Within r2SCANh, CaHf(BO3)2 (#148) is found to have an energy of formation of -3.2 eV/atom.